{"formula": "GeSb₂Se₂Te₂", "sg": "No. 160", "case": "V_Sb× (next to 6 Se), 28-atom simulation cell, with respect to the elemental phases", "xc": "PET-OMat-S (machine-learned potential)", "remark": "doubtful: it includes the strain energy of another functional's geometry", "formation energy [eV]": 0.58}
{"formula": "BaNa₂S₂", "sg": "No. 164", "case": "V_Na×, 30-atom simulation cell, with respect to the elemental phases", "xc": "PET-OMat-S (machine-learned potential)", "formation energy [eV]": 2.03}